First-principles data

Compound; Space group; Case; Theory; Remark; Energy of substitution [eV]
2H ε-gallium selenide; -; Be_{Se} defect (site 1 of 2), 1 in 16; r2SCAN+rVV10; doubtful; 4.23
Sn5Ge3Si4; Pm; P_{Sn} defect (site 5 of 5), 1 in 10; GGA-PBEsol; -; 0.08
BaScB2O6; R-3; C_{B} defect, 1 in 8; r²SCAN; doubtful; 0.53
Zr2TiGa2; C2/m; Sc_{Ti} defect, 1 in 7; HSE; -; -0.01
Ga3Al3P2As4; Pmm2; Ge_{Ga} defect (next to 3 As and 1 P), 1 in 6; GGA-PBEsol; -; 1.40
In7NP3As3; Imm2; Ti_{In} defect (site 7 of 7), 1 in 14; GGA-PBEsol; -; -0.11
IrIn6; P4/mmm; Ni substituting for Ir, 1 in 4; GGA-PBEsol; -; 0.07
ScAl2GaO6; R3; Ge_{Al} defect (site 2 of 2), 1 in 8; MACE-MPA-0 (machine-learned potential); -; 3.89
L12 PtNi3; Pm-3m; Au_{Pt} defect, 1 in 8; SevenNet-l3i5 (machine-learned potential); -; 0.78
RbErO2; R-3m; Zr_{Er} defect, 1 in 7; r²SCAN; -; -5.12
ordered Si3.5Ge1.5C2; P1; N_{C} defect (site 1 of 4), 1 in 8; HSE; doubtful: the cell isn't fully relaxed; -0.15
tetragonal strontium titanate; I4/mcm; Pd_{Ti} defect, 1 in 8; HSE; doubtful: it includes the strain energy of another functional's geometry; 9.27
Au2In; Cmc21; Ge_{In} defect, 1 in 12; SevenNet-0 (machine-learned potential); doubtful: it relaxed to a cell whose proportions differ from the given one's by over 8%; 0.63
La3Rh2Ag2Ge4; Immm; Pt_{Ag} defect, 1 in 6; rVV10; doubtful: it includes the strain energy of another functional's geometry; -1.58
YScInN3; C2; Pb_{In} defect (site 1 of 2), 1 in 6; r2SCAN+rVV10; -; 2.40
ε-titanium monoxide; -; Mg_{Ti} defect (6-fold site), 1 in 18; r²SCAN; -; 0.92
MoSi2-type Ti2Pd; I4/mmm; Mo substituting for Pd, 1 in 9; GGA-PBEsol; doubtful; 1.02
zinc aluminate spinel; -; Cr_{Al} defect, 1 in 8; r2SCAN+rVV10; -; 2.24
yttrium hexaboride; Pm-3m; Pt_{Y} defect, 1 in 4; mBEEF; -; 4.25
Y3Tl; R-3m; Hg_{Tl} defect, under +0.75% of biaxial strain in the (111) plane, 1 in 9; SOGGA; -; 0.08
AgBO2; C2/m; Zn substituting for B, 1 in 8; BLYP; doubtful: it includes the strain energy of another functional's geometry; 4.63
chalcopyrite zinc silicon arsenide; I-42d; Ni_{Zn} defect, 1 in 8; HSE; doubtful: it includes the strain energy of another functional's geometry; 0.96
Pd14ZnAs; Amm2; Ag substituting for Pd (site 1 of 7), 1 in 28; optB86b-vdW; doubtful: it includes the strain energy of another functional's geometry; -0.16
KNa2Cu3P2; R-3m; Ag_{Cu} defect, 1 in 12; LDA; doubtful: it includes the strain energy of another functional's geometry; 0.18
LiZrRhSn; F-43m; Pd substituting for Rh, 1 in 8; SevenNet-0 (machine-learned potential); -; 0.07
molybdenum mononitride; P3m1; Bi_{Mo} defect, 1 in 18; GGA-PBEsol; -; 5.02
YbCuSb; Cmc21; As substituting for Sb, 1 in 8; SevenNet-0 (machine-learned potential); doubtful; -0.34
Fe5Al8; I-43m; Ti_{Fe} defect (12-fold site), 1 in 10; GGA-PBEsol; -; 0.42
Sc2PAs; P4/mmm; Sb substituting for As, 1 in 8; PET-MAD-S 1.6 (machine-learned potential); -; 1.47
HfZr2Ti3N6; P2/m; B substituting for N (next to 4 Ti and 2 Zr), 1 in 12; r²SCAN; -; 2.13
Mg3Cd3SSe5; Cm; Bi_{Mg} defect (site 2 of 3), 1 in 9; LDA; doubtful: it includes the strain energy of another functional's geometry; 3.63
HgZn2Te3; Cm; Bi_{Te} defect (site 1 of 6), 1 in 18; GGA-PBEsol; -; 1.38